First-principles data

Within SCAN+rVV10, BaLi$_{2}$P$_{2}$ (space group I4/mmm) is found to have an E$_{form}$ of -1.01 eV per atom. Within HSE06, Bi$_{2}$In$_{2}$Sn (space group C2/m) (remark: doubtful) is found to have a D(E) averaged from about 0.2 eV below to about 0.2 eV above E$_{F}$ of 0.326 states/eV per atom. CsI$_{2}$ (space group C2/m) (+2.25% shear strain between [010] and [100]) was studied in MACE-MPA-0+D3(BJ) (machine-learned potential) (remark: without LO-TO splitting), where its highest-frequency Γ mode without LO–TO splitting equals 173 1/cm. Within SevenNet-0 (machine-learned potential), Fe$_{2}$TaZr (space group P4/mmm) is found to have an elastic stiffness coefficient c$_{11}$ of 234.1 GPa, an elastic stiffness coefficient c$_{12}$ of 155.3 GPa, an elastic stiffness coefficient c$_{13}$ of 137.7 GPa, an elastic stiffness coefficient c$_{33}$ of 226.5 GPa and an elastic stiffness coefficient c$_{44}$ of -17.06 GPa. Within HSE06, MgZn2Be3As3H3 (space group R3) (remark: doubtful: the cell and its end members may not have kept one structure) is found to have an excess enthalpy over a mechanical mixture of P3m1 MgBeAsH and P3m1 ZnBeAsH of -1.977 meV per atom. NiScYZn (space group F-43m) was studied in SCAN (remark: doubtful: it includes the strain energy of another functional's geometry), where its E$_{form}$ equals -0.42 eV per atom. F$_{2}$NbS$_{2}$ (space group P-1) (at 4 GPa) was studied in r²SCAN+D3(BJ), where its softest optical mode frequency at q = 0 (negative if unstable) equals 131.0 1/cm. AuGaZr$_{2}$ (space group Cmmm) was studied in r2SCAN (remark: without LO-TO splitting), where its highest-frequency Γ mode without LO–TO splitting equals 229 1/cm. Within GW (G0W0@r²SCAN), double perovskite Ba$_{2}$O$_{6}$SbY (space group Fm-3m) is found to have a calculated electronic band gap of 6.19 eV. Ti3Mo3PtAl (space group R3) was studied in HSE06, where its D(E) averaged from about 0.2 eV below to about 0.2 eV above E$_{F}$ equals 0.583 states/eV per atom. Ga$_{2}$Ir$_{2}$MgY (space group P-3m1) (+1% biaxial strain in the (0001) plane) was studied in r2SCAN, where its D(E) averaged from about 0.2 eV below to about 0.2 eV above E$_{F}$ equals 0.252 states/eV per atom, its elastic strain energy equals 3.310 meV per atom and its mean biaxial stress (tension positive) equals 2.814 GPa. ordered Mg$_{0.5}$Cd$_{0.5}$S (space group Pc) was studied in PBEsol, where its maximum phonon frequency at Γ (simulation cell) equals 366.6 1/cm.